Relaxed structures from a DFT study of these cases:
- Mo(CO)6 adsorbed on a full inhibitor layer of butanoic acid (bound by nPrCOOH → C4H7O2* + ½ H2; 5.6 per nm²) on bare TiN(100)
- the reaction Mo(CO)6 → Mo(CO)5* + CO* at a full inhibitor layer of butanoic acid (bound by nPrCOOH → C4H7O2* + ½ H2; 5.6 per nm²) on bare TiN(100)
- the reaction [C4H7O2]* + Mo(CO)6 → [C4H7O2]Mo(CO)5* + CO at a full inhibitor layer of butanoic acid (bound by nPrCOOH → C4H7O2* + ½ H2; 5.6 per nm²) on bare TiN(100)
- Mo(CO)6 adsorbed on a full inhibitor layer of butanoic acid (bound by nPrCOOH → C4H7O2* + ½ H2; 5.6 per nm²), less one molecule per cell, on bare TiN(100)
- the reaction Mo(CO)6 → Mo(CO)5* + CO* at a full inhibitor layer of butanoic acid (bound by nPrCOOH → C4H7O2* + ½ H2; 5.6 per nm²), less one molecule per cell, on bare TiN(100)
- the reaction [C4H7O2]* + Mo(CO)6 → [C4H7O2]Mo(CO)5* + CO at a full inhibitor layer of butanoic acid (bound by nPrCOOH → C4H7O2* + ½ H2; 5.6 per nm²), less one molecule per cell, on bare TiN(100)

They can include metastable forms and reference structures, such as a clean host or a free molecule. Learned potentials proposed many of the starting structures, and made any amorphous part.

A slab (C36H63N80O18Ti80), relaxed in r2SCAN+rVV10 with the first 80 atoms held:
277
Lattice="13.3585 0 0 0 13.3585 0 0 0 27.5" pbc="T T F"
N 0 0 6
N 6.679 0 6
Ti 4.676 0.668 6
Ti 11.355 0.668 6
N 2.672 1.336 6
N 9.351 1.336 6
Ti 0.668 2.004 6
Ti 7.347 2.004 6
N 5.343 2.672 6
N 12.023 2.672 6
Ti 3.34 3.34 6
Ti 10.019 3.34 6
N 1.336 4.008 6
N 8.015 4.008 6
Ti 6.011 4.676 6
Ti 12.691 4.676 6
N 4.008 5.343 6
N 10.687 5.343 6
Ti 2.004 6.011 6
Ti 8.683 6.011 6
N 0 6.679 6
N 6.679 6.679 6
Ti 4.676 7.347 6
Ti 11.355 7.347 6
N 2.672 8.015 6
N 9.351 8.015 6
Ti 0.668 8.683 6
Ti 7.347 8.683 6
N 5.343 9.351 6
N 12.023 9.351 6
Ti 3.34 10.019 6
Ti 10.019 10.019 6
N 1.336 10.687 6
N 8.015 10.687 6
Ti 6.011 11.355 6
Ti 12.691 11.355 6
N 4.008 12.023 6
N 10.687 12.023 6
Ti 2.004 12.691 6
Ti 8.683 12.691 6
Ti 0 0 8.112
Ti 6.679 0 8.112
N 4.676 0.668 8.112
N 11.355 0.668 8.112
Ti 2.672 1.336 8.112
Ti 9.351 1.336 8.112
N 0.668 2.004 8.112
N 7.347 2.004 8.112
Ti 5.343 2.672 8.112
Ti 12.023 2.672 8.112
N 3.34 3.34 8.112
N 10.019 3.34 8.112
Ti 1.336 4.008 8.112
Ti 8.015 4.008 8.112
N 6.011 4.676 8.112
N 12.691 4.676 8.112
Ti 4.008 5.343 8.112
Ti 10.687 5.343 8.112
N 2.004 6.011 8.112
N 8.683 6.011 8.112
Ti 0 6.679 8.112
Ti 6.679 6.679 8.112
N 4.676 7.347 8.112
N 11.355 7.347 8.112
Ti 2.672 8.015 8.112
Ti 9.351 8.015 8.112
N 0.668 8.683 8.112
N 7.347 8.683 8.112
Ti 5.343 9.351 8.112
Ti 12.023 9.351 8.112
N 3.34 10.019 8.112
N 10.019 10.019 8.112
Ti 1.336 10.687 8.112
Ti 8.015 10.687 8.112
N 6.011 11.355 8.112
N 12.691 11.355 8.112
Ti 4.008 12.023 8.112
Ti 10.687 12.023 8.112
N 2.004 12.691 8.112
N 8.683 12.691 8.112
Ti 4.684 0.684 10.217
Ti 11.365 0.674 10.232
Ti 0.67 2.006 10.236
Ti 7.341 1.997 10.223
Ti 3.334 3.334 10.224
Ti 10.017 3.34 10.221
Ti 6.011 4.67 10.241
Ti 12.701 4.686 10.228
Ti 2.01 6.024 10.232
Ti 8.685 6.007 10.233
Ti 4.688 7.338 10.227
Ti 11.349 7.348 10.226
Ti 0.66 8.668 10.215
Ti 7.343 8.679 10.232
Ti 3.353 9.991 10.2
Ti 10.012 10.016 10.237
N 1.334 10.691 10.227
Ti 6.033 11.345 10.213
Ti 12.666 11.361 10.217
N 4.004 12.023 10.224
Ti 1.982 12.724 10.219
Ti 8.694 12.694 10.226
N 13.353 0.004 10.263
N 2.672 1.34 10.258
N 9.351 1.337 10.257
N 5.343 2.675 10.257
N 12.027 2.678 10.256
N 1.339 4.013 10.26
N 8.012 4.003 10.259
N 4.01 5.341 10.259
N 10.69 5.342 10.262
N -0.001 6.682 10.259
N 6.684 6.673 10.269
N 2.676 8.013 10.251
N 9.348 8.014 10.262
N 5.348 9.345 10.251
N 12.018 9.353 10.253
N 8.021 10.686 10.256
N 10.683 12.026 10.257
N 6.683 13.352 10.257
Ti 1.335 10.692 12.195
Ti 3.997 12.023 12.193
N 4.683 0.626 12.283
N 11.347 0.7 12.307
N 7.316 1.978 12.293
N 3.338 3.336 12.254
N 10.022 3.341 12.251
N 12.724 4.699 12.284
N 8.7 5.977 12.298
N 1.995 6.054 12.302
N 4.691 7.33 12.312
N 11.335 7.34 12.29
N 0.695 8.71 12.288
N 7.333 8.703 12.302
N 3.324 10.051 12.275
N 5.977 11.341 12.275
N 12.706 11.331 12.286
N 8.7 12.706 12.307
Ti 13.357 0.001 12.392
Ti 2.663 1.328 12.376
Ti 9.344 1.345 12.364
N 0.674 2.006 12.365
Ti 5.33 2.65 12.369
Ti 12.031 2.671 12.36
Ti 1.345 4.027 12.373
Ti 8.001 3.993 12.373
N 6.011 4.665 12.373
Ti 4.016 5.342 12.368
Ti 10.695 5.326 12.373
Ti 0.01 6.72 12.374
Ti 6.69 6.677 12.392
Ti 2.689 8.029 12.359
Ti 9.347 8.019 12.38
Ti 5.332 9.347 12.355
Ti 12.019 9.356 12.36
N 10.017 10.02 12.361
Ti 8.018 10.691 12.366
Ti 10.691 12.033 12.369
N 2.005 12.681 12.361
Ti 6.681 13.331 12.372
O 3.036 1.391 14.392
O 9.175 1.673 14.378
O 5.035 2.417 14.393
O 11.959 3.013 14.367
O 8.181 3.688 14.391
O 1.643 4.235 14.394
O 10.965 5.025 14.417
O 3.665 5.214 14.374
O 7.082 6.801 14.411
O 13.154 7.05 14.414
O 9.095 7.798 14.385
O 2.947 8.303 14.404
O 12.167 9.071 14.38
O 4.955 9.324 14.395
O 7.795 10.968 14.37
O 11.013 12.168 14.377
O 6.708 12.934 14.422
O 13.057 13.1 14.416
C 11.649 4.094 14.94
C 4.093 1.796 14.96
C 8.725 2.698 14.963
C 2.631 4.792 14.959
C 8.157 7.17 14.962
C 12.552 8.017 14.967
C 3.874 8.969 14.951
C 7.149 11.873 14.963
C 12.064 12.541 14.969
H 3.435 11.507 15.548
H 1.91 10.646 15.672
H 12.947 5.08 16.211
C 2.857 10.831 16.193
C 12.18 4.305 16.335
C 3.615 9.502 16.335
H 6.346 1.365 16.447
C 4.224 1.482 16.429
H 0.26 2.725 16.382
H 9.258 6.118 16.37
C 8.397 6.799 16.403
C 12.291 7.919 16.445
H 6.841 9.519 16.388
H 10.767 10.651 16.409
C 6.853 11.657 16.428
C 12.163 12.262 16.448
H 4.036 0.408 16.53
C 8.884 2.785 16.459
C 2.548 4.97 16.452
H 6.89 5.299 16.483
H 10.203 1.111 16.59
H 9.61 3.586 16.638
H 1.666 5.595 16.635
H 4.025 6.507 16.557
H 11.919 6.914 16.648
H 13.076 11.667 16.584
H 5.77 11.78 16.552
H 11.512 8.633 16.717
H 1.027 7.61 16.819
H 4.564 9.666 16.848
H 8.393 10.213 16.779
H 5.725 2.927 16.924
H 7.945 3.155 16.877
H 2.307 3.995 16.889
H 4.636 4.922 16.923
H 8.747 7.693 16.931
H 3.012 8.793 16.906
H 10.072 12.161 16.93
H 8.552 0.745 17.002
C 5.563 1.852 17.036
H 3.391 1.966 16.951
H 12.046 2.262 16.976
C 12.78 3.073 16.991
H 11.396 4.755 16.953
C 7.321 10.315 16.967
C 10.961 11.533 17.026
H 7.3 12.485 16.99
H 12.359 13.21 16.962
C 9.334 1.499 17.127
C 3.782 5.583 17.087
C 7.219 6.142 17.096
H 6.376 6.841 17.119
H 0.471 9.231 17.177
C 0.2 8.173 17.263
H 2.045 12.436 17.398
C 2.592 11.501 17.532
H 3.529 11.73 18.049
H 2.004 10.854 18.189
C 13.217 3.353 18.423
C 5.657 1.447 18.499
H 0.614 4.143 18.463
H 8.418 5.004 18.502
C 7.562 5.685 18.507
C 7.025 10.16 18.452
C 11.179 11.14 18.48
H 5.512 0.37 18.62
C 9.655 1.691 18.601
C 3.59 5.852 18.572
H 12.064 10.505 18.584
H 10.479 2.396 18.733
H 2.746 6.525 18.742
C 0.018 7.786 18.723
H 5.955 10.25 18.66
H 13.214 6.709 18.818
H 7.35 9.185 18.823
H 6.631 1.699 18.922
H 0.282 2.463 18.892
H 10.325 10.589 18.879
H 12.376 3.682 19.039
H 6.725 5.159 18.972
H 4.477 6.313 19.012
H 7.536 10.928 19.039
H 9.945 0.749 19.072
H 4.896 1.952 19.1
H 3.388 4.928 19.122
H 7.821 6.531 19.149
H 11.335 12.017 19.113
H 8.798 2.087 19.151
H 12.511 8.29 19.16
H 0.894 8.045 19.322

A slab (C36H63N80O18Ti80), relaxed in r2SCAN+rVV10 with the first 80 atoms held:
277
Lattice="13.3585 0 0 0 13.3585 0 0 0 27.5" pbc="T T F"
N 0 0 6
N 6.679 0 6
Ti 4.676 0.668 6
Ti 11.355 0.668 6
N 2.672 1.336 6
N 9.351 1.336 6
Ti 0.668 2.004 6
Ti 7.347 2.004 6
N 5.343 2.672 6
N 12.023 2.672 6
Ti 3.34 3.34 6
Ti 10.019 3.34 6
N 1.336 4.008 6
N 8.015 4.008 6
Ti 6.011 4.676 6
Ti 12.691 4.676 6
N 4.008 5.343 6
N 10.687 5.343 6
Ti 2.004 6.011 6
Ti 8.683 6.011 6
N 0 6.679 6
N 6.679 6.679 6
Ti 4.676 7.347 6
Ti 11.355 7.347 6
N 2.672 8.015 6
N 9.351 8.015 6
Ti 0.668 8.683 6
Ti 7.347 8.683 6
N 5.343 9.351 6
N 12.023 9.351 6
Ti 3.34 10.019 6
Ti 10.019 10.019 6
N 1.336 10.687 6
N 8.015 10.687 6
Ti 6.011 11.355 6
Ti 12.691 11.355 6
N 4.008 12.023 6
N 10.687 12.023 6
Ti 2.004 12.691 6
Ti 8.683 12.691 6
Ti 0 0 8.112
Ti 6.679 0 8.112
N 4.676 0.668 8.112
N 11.355 0.668 8.112
Ti 2.672 1.336 8.112
Ti 9.351 1.336 8.112
N 0.668 2.004 8.112
N 7.347 2.004 8.112
Ti 5.343 2.672 8.112
Ti 12.023 2.672 8.112
N 3.34 3.34 8.112
N 10.019 3.34 8.112
Ti 1.336 4.008 8.112
Ti 8.015 4.008 8.112
N 6.011 4.676 8.112
N 12.691 4.676 8.112
Ti 4.008 5.343 8.112
Ti 10.687 5.343 8.112
N 2.004 6.011 8.112
N 8.683 6.011 8.112
Ti 0 6.679 8.112
Ti 6.679 6.679 8.112
N 4.676 7.347 8.112
N 11.355 7.347 8.112
Ti 2.672 8.015 8.112
Ti 9.351 8.015 8.112
N 0.668 8.683 8.112
N 7.347 8.683 8.112
Ti 5.343 9.351 8.112
Ti 12.023 9.351 8.112
N 3.34 10.019 8.112
N 10.019 10.019 8.112
Ti 1.336 10.687 8.112
Ti 8.015 10.687 8.112
N 6.011 11.355 8.112
N 12.691 11.355 8.112
Ti 4.008 12.023 8.112
Ti 10.687 12.023 8.112
N 2.004 12.691 8.112
N 8.683 12.691 8.112
Ti 4.684 0.685 10.218
Ti 11.365 0.673 10.231
Ti 0.67 2.01 10.239
Ti 7.339 1.996 10.225
Ti 3.333 3.334 10.226
Ti 10.017 3.339 10.219
Ti 6.01 4.666 10.236
Ti 12.703 4.688 10.232
Ti 2.006 6.023 10.234
Ti 8.683 6.006 10.23
Ti 4.686 7.339 10.22
Ti 11.348 7.349 10.229
Ti 0.659 8.667 10.22
Ti 7.344 8.681 10.225
N 5.346 9.347 10.246
Ti 3.35 9.993 10.202
Ti 10.014 10.018 10.237
N 1.333 10.691 10.231
Ti 6.032 11.345 10.212
Ti 12.665 11.359 10.221
N 4.003 12.024 10.226
Ti 1.98 12.726 10.221
Ti 8.695 12.692 10.224
N 13.352 0.005 10.261
N 2.671 1.34 10.257
N 9.351 1.336 10.254
N 5.342 2.674 10.259
N 12.028 2.679 10.255
N 1.339 4.014 10.27
N 8.011 4.002 10.258
N 4.008 5.341 10.254
N 10.689 5.343 10.257
N 6.683 6.673 10.26
N 13.357 6.682 10.264
N 2.675 8.013 10.25
N 9.347 8.014 10.261
N 12.018 9.351 10.257
N 8.022 10.686 10.253
N 10.684 12.025 10.261
N 6.682 13.352 10.258
N 10.018 3.339 12.245
Ti 1.335 10.694 12.203
Ti 3.996 12.023 12.196
N 4.685 0.626 12.284
N 11.346 0.702 12.301
N 7.315 1.975 12.291
N 3.338 3.338 12.259
N 12.723 4.7 12.292
N 8.694 5.978 12.305
N 1.995 6.053 12.305
N 4.691 7.331 12.291
N 11.329 7.336 12.293
N 0.696 8.708 12.302
N 7.333 8.705 12.285
Ti 5.332 9.354 12.347
N 3.325 10.052 12.285
N 5.977 11.338 12.278
N 12.705 11.331 12.3
N 8.7 12.705 12.302
Ti 13.355 0.002 12.387
Ti 2.661 1.329 12.374
Ti 9.349 1.343 12.36
N 0.675 2.012 12.373
Ti 5.329 2.649 12.375
Ti 12.037 2.68 12.357
Ti 1.354 4.031 12.393
Ti 8.002 3.992 12.37
N 6.011 4.666 12.366
Ti 4.02 5.344 12.359
Ti 10.686 5.33 12.363
Ti 0.011 6.713 12.386
Ti 6.686 6.67 12.375
Ti 2.687 8.036 12.359
Ti 9.337 8.012 12.375
Ti 12.02 9.354 12.369
N 10.017 10.021 12.36
Ti 8.022 10.69 12.361
Ti 10.696 12.029 12.381
N 2.004 12.682 12.363
Ti 6.68 13.327 12.371
O 3.034 1.387 14.383
O 9.158 1.646 14.369
O 5.034 2.414 14.405
O 11.907 3.015 14.361
O 8.136 3.645 14.392
O 1.683 4.289 14.448
O 10.876 5.012 14.387
O 3.713 5.249 14.351
O 6.99 6.874 14.378
O 13.105 7.008 14.443
O 9.009 7.863 14.4
O 3.011 8.224 14.391
O 12.113 9.021 14.381
O 5.017 9.245 14.394
O 7.82 10.959 14.356
O 10.997 12.22 14.398
O 6.709 12.911 14.435
O 13.035 13.171 14.408
C 11.469 4.042 14.947
C 4.083 1.796 14.963
C 8.612 2.622 14.961
C 2.668 4.888 14.967
C 7.986 7.385 14.969
C 12.4 7.928 14.955
C 4.021 8.72 14.971
C 7.166 11.854 14.964
C 12.014 12.693 14.984
H 11.144 6.816 16.182
C 11.789 7.692 16.314
C 4.21 1.465 16.427
C 11.691 4.132 16.431
C 2.635 5.266 16.425
H 6.066 10.814 16.376
C 6.873 11.556 16.413
H 4.735 0.5 16.456
H 9.005 0.48 16.471
C 8.571 2.57 16.467
H 2.156 6.255 16.452
C 7.937 7.378 16.473
H 11.144 8.54 16.545
C 4.014 8.686 16.478
H 11.082 10.72 16.527
C 12.009 12.644 16.489
H 12.476 4.886 16.558
H 8.72 5.393 16.601
H 6.977 5.463 16.56
H 1.88 8.707 16.586
H 8.47 10.144 16.566
H 12.825 10.657 16.648
H 13.049 2.494 16.695
H 3.671 5.421 16.736
H 7.34 0.868 16.809
H 3.209 1.282 16.825
H 11.377 2.042 16.784
H 5.966 2.611 16.813
H 9.529 2.961 16.818
H 7.813 3.268 16.821
H 4.143 7.639 16.772
H 7.045 7.935 16.781
H 2.61 10.285 16.796
H 11.12 13.181 16.837
H 10.798 4.569 16.889
H 8.817 7.888 16.868
H 4.877 9.237 16.855
H 6.478 12.44 16.912
H 12.894 13.159 16.868
C 8.366 1.172 17.025
C 7.859 5.944 16.992
C 11.942 11.204 16.995
C 12.083 2.819 17.09
H 0.862 4.299 17.133
C 2.713 9.228 17.064
H 2.274 3.289 17.19
H 4.495 3.463 17.167
H 0.139 6.682 17.154
C 8.064 10.963 17.162
H 8.858 11.713 17.227
C 4.977 2.487 17.25
C 1.924 4.31 17.366
C 12.776 7.449 17.451
H 13.352 8.362 17.628
C 8.649 1.093 18.517
C 7.83 5.877 18.511
H 6.918 9.703 18.506
C 11.84 11.141 18.512
C 12.116 2.936 18.606
H 11.535 6.092 18.605
C 2.655 9.063 18.575
C 7.686 10.48 18.554
H 9.705 1.285 18.725
C 5.072 2.077 18.712
C 12.065 7.039 18.733
H 5.57 1.108 18.817
C 2.149 4.7 18.82
H 8.407 0.107 18.919
H 12.819 3.706 18.931
H 7.786 4.843 18.861
H 8.72 6.339 18.947
H 6.957 6.402 18.911
H 2.722 8.008 18.852
H 11.793 10.109 18.866
H 10.943 11.656 18.865
H 11.133 3.212 19
H 1.734 5.691 19.028
H 11.326 7.789 19.027
H 1.725 9.46 18.986
H 12.702 11.616 18.988
H 8.064 1.829 19.074
H 12.409 1.994 19.075
H 3.217 4.735 19.054
H 3.482 9.585 19.062
H 8.548 10.06 19.077
H 4.078 1.986 19.159
H 7.288 11.293 19.168
H 5.634 2.806 19.299
H 1.682 3.992 19.507
H 12.767 6.92 19.562

A slab (C42H63MoN80O24Ti80), relaxed in r2SCAN+rVV10 with the first 80 atoms held:
290
Lattice="13.3585 0 0 0 13.3585 0 0 0 32.5" pbc="T T F"
N 0 0 6
N 6.679 0 6
Ti 4.676 0.668 6
Ti 11.355 0.668 6
N 2.672 1.336 6
N 9.351 1.336 6
Ti 0.668 2.004 6
Ti 7.347 2.004 6
N 5.343 2.672 6
N 12.023 2.672 6
Ti 3.34 3.34 6
Ti 10.019 3.34 6
N 1.336 4.008 6
N 8.015 4.008 6
Ti 6.011 4.676 6
Ti 12.691 4.676 6
N 4.008 5.343 6
N 10.687 5.343 6
Ti 2.004 6.011 6
Ti 8.683 6.011 6
N 0 6.679 6
N 6.679 6.679 6
Ti 4.676 7.347 6
Ti 11.355 7.347 6
N 2.672 8.015 6
N 9.351 8.015 6
Ti 0.668 8.683 6
Ti 7.347 8.683 6
N 5.343 9.351 6
N 12.023 9.351 6
Ti 3.34 10.019 6
Ti 10.019 10.019 6
N 1.336 10.687 6
N 8.015 10.687 6
Ti 6.011 11.355 6
Ti 12.691 11.355 6
N 4.008 12.023 6
N 10.687 12.023 6
Ti 2.004 12.691 6
Ti 8.683 12.691 6
Ti 0 0 8.112
Ti 6.679 0 8.112
N 4.676 0.668 8.112
N 11.355 0.668 8.112
Ti 2.672 1.336 8.112
Ti 9.351 1.336 8.112
N 0.668 2.004 8.112
N 7.347 2.004 8.112
Ti 5.343 2.672 8.112
Ti 12.023 2.672 8.112
N 3.34 3.34 8.112
N 10.019 3.34 8.112
Ti 1.336 4.008 8.112
Ti 8.015 4.008 8.112
N 6.011 4.676 8.112
N 12.691 4.676 8.112
Ti 4.008 5.343 8.112
Ti 10.687 5.343 8.112
N 2.004 6.011 8.112
N 8.683 6.011 8.112
Ti 0 6.679 8.112
Ti 6.679 6.679 8.112
N 4.676 7.347 8.112
N 11.355 7.347 8.112
Ti 2.672 8.015 8.112
Ti 9.351 8.015 8.112
N 0.668 8.683 8.112
N 7.347 8.683 8.112
Ti 5.343 9.351 8.112
Ti 12.023 9.351 8.112
N 3.34 10.019 8.112
N 10.019 10.019 8.112
Ti 1.336 10.687 8.112
Ti 8.015 10.687 8.112
N 6.011 11.355 8.112
N 12.691 11.355 8.112
Ti 4.008 12.023 8.112
Ti 10.687 12.023 8.112
N 2.004 12.691 8.112
N 8.683 12.691 8.112
Ti 4.67 0.683 10.211
Ti 11.357 0.67 10.235
N 9.353 1.333 10.244
Ti 0.674 2.016 10.246
Ti 7.349 1.998 10.21
N 5.344 2.676 10.241
Ti 3.333 3.345 10.216
Ti 10.026 3.338 10.221
Ti 6.015 4.673 10.229
Ti 12.698 4.677 10.233
Ti 2.005 6.026 10.232
Ti 8.685 6.001 10.23
Ti 4.686 7.344 10.22
Ti 11.349 7.346 10.226
Ti 7.354 8.683 10.225
N 5.343 9.351 10.235
Ti 3.319 10.011 10.223
Ti 10.011 10.021 10.24
N 1.329 10.692 10.205
Ti 6.022 11.348 10.212
Ti 12.684 11.341 10.248
N 4.001 12.025 10.239
Ti 1.985 12.693 10.249
Ti 8.694 12.682 10.218
N 6.679 13.354 10.243
N 13.353 0.002 10.269
N 2.667 1.338 10.261
N 12.03 2.671 10.269
N 1.338 4.017 10.264
N 8.016 4.002 10.262
N 4.011 5.346 10.255
N 10.691 5.34 10.26
N -0.001 6.684 10.263
N 6.686 6.676 10.261
N 2.676 8.016 10.262
N 9.348 8.012 10.262
Ti 0.67 8.695 10.253
N 12.016 9.347 10.26
N 8.017 10.687 10.27
N 10.689 12.022 10.26
N 3.345 3.349 12.245
N 10.022 3.331 12.244
Ti 3.982 12.029 12.239
Ti 13.356 -0.001 12.304
N 4.682 0.64 12.268
N 11.36 0.682 12.341
Ti 9.356 1.32 12.34
N 7.32 1.98 12.265
Ti 5.345 2.665 12.341
N 12.719 4.689 12.297
N 8.695 5.972 12.303
N 2.006 6.063 12.288
N 4.701 7.33 12.285
N 11.323 7.321 12.279
N 0.677 8.669 12.312
N 7.337 8.709 12.284
Ti 5.342 9.368 12.326
N 3.342 10.041 12.278
Ti 1.32 10.683 12.296
N 5.977 11.35 12.268
N 12.675 11.352 12.326
N 8.693 12.697 12.289
Ti 6.671 13.354 12.344
Ti 2.678 1.343 12.381
N 0.677 2.013 12.392
Ti 12.031 2.672 12.396
Ti 1.349 4.031 12.384
Ti 8.009 3.981 12.385
N 6.02 4.668 12.361
Ti 4.028 5.339 12.367
Ti 10.689 5.323 12.376
Ti 0.009 6.718 12.388
Ti 6.687 6.667 12.38
Ti 2.714 8.029 12.383
Ti 9.33 8.011 12.377
Ti 11.997 9.339 12.374
N 9.998 10.013 12.354
Ti 8.006 10.709 12.403
Ti 10.705 12.024 12.408
N 2 12.706 12.368
O 9.174 1.586 14.307
O 5.124 2.475 14.342
O 5.111 9.265 14.315
O 6.684 13.05 14.334
O 3.114 1.49 14.379
O 11.888 3.005 14.427
O 8.174 3.592 14.398
O 1.659 4.389 14.359
O 10.879 5.009 14.392
O 3.732 5.239 14.381
O 7.001 6.858 14.394
O 13.103 7.001 14.446
O 9.022 7.842 14.384
O 3.164 8.155 14.442
O 11.998 8.953 14.363
C 1.185 10.218 14.39
O 10.806 12.017 14.402
O 7.621 11.017 14.456
C 4.176 1.898 14.94
C 8.69 2.57 14.937
C 2.635 4.947 14.942
C 6.929 11.955 14.939
C 11.514 4.079 14.981
C 8.019 7.341 14.974
C 12.429 7.929 14.979
C 4.219 8.628 14.953
O 3.405 12.063 14.961
O 12.824 12.581 15.179
C 11.679 12.052 15.315
O 1.071 9.754 15.421
C 2.502 12.342 15.625
H 10.069 9.803 15.995
H 5.355 11.167 16.016
O 1.184 2.593 16.233
H 12.999 4.645 16.231
C 1.085 1.459 16.335
C 6.208 11.812 16.256
C 4.311 1.678 16.421
C 8.807 2.509 16.431
C 11.954 4.356 16.395
C 2.459 5.33 16.382
H 9.13 5.4 16.422
H 2.282 6.411 16.37
C 12.056 7.848 16.435
C 4.518 8.411 16.409
H 9.212 11.255 16.377
H 8.611 0.377 16.463
H 7.397 5.219 16.525
H 11.171 7.197 16.467
H 4.715 7.339 16.501
C 8.068 7.258 16.472
H 5.799 12.792 16.496
H 4.145 0.616 16.609
H 10.25 0.941 16.6
H 6.414 1.475 16.63
H 5.864 3.126 16.594
H 5.452 8.929 16.63
C 11.316 11.435 16.634
H 9.538 3.274 16.696
H 1.549 4.86 16.743
H 11.434 5.247 16.745
H 11.71 8.833 16.73
C 10.039 10.632 16.707
H 8.899 7.866 16.829
C 9.232 1.139 16.946
H 3.469 2.174 16.91
H 7.878 2.857 16.875
C 8.238 5.802 16.911
H 7.137 7.656 16.884
H 12.175 10.833 16.944
Mo 0.994 12.871 16.908
C 5.63 2.139 17.001
H 12.17 2.303 17.029
H 4.068 4.052 17.019
H 0.096 6.366 17.119
H 2.486 8.394 17.098
H 4.415 5.729 17.233
C 3.616 4.992 17.321
H 0.628 8.015 17.332
H 3.297 9.922 17.316
H 7.222 10.215 17.269
C 13.119 7.359 17.403
C 3.438 8.838 17.389
H 11.269 12.252 17.362
C 11.908 3.268 17.463
C 6.918 11.246 17.469
H 7.83 11.808 17.668
H 10.893 3.169 17.844
C 0.937 11.094 17.902
C 9.841 10.15 18.141
H 8.954 9.529 18.262
C 2.321 13.294 18.27
C 13.03 0.083 18.352
H 0.496 3.638 18.352
C 8.346 5.672 18.422
C 9.139 1 18.459
C 5.621 2.176 18.523
H 10.698 9.565 18.481
H 5.035 10.904 18.503
C 12.806 3.613 18.644
O 0.919 10.216 18.644
H 8.499 4.633 18.722
C 6.02 11.333 18.695
H 9.535 0.038 18.79
H 8.104 1.064 18.798
C 3.134 4.893 18.765
H 9.184 6.258 18.811
C 12.613 7.354 18.839
C 3.791 8.448 18.817
H 9.743 10.996 18.828
H 6.528 2.642 18.915
H 4.769 2.747 18.895
H 2.568 3.972 18.923
H 7.438 6.03 18.915
H 11.701 6.758 18.936
H 3.898 7.367 18.907
H 5.54 1.177 18.952
H 9.708 1.775 18.979
H 12.552 4.595 19.048
H 2.476 5.726 19.023
H 5.86 12.374 18.981
O 3.078 0.176 19.112
H 4.738 8.893 19.127
H 12.388 8.365 19.182
O 12.409 0.377 19.272
H 12.697 2.886 19.449
H 3.967 4.893 19.471
H 0.001 6.939 19.519
H 3.021 8.772 19.518
H 6.457 10.816 19.552
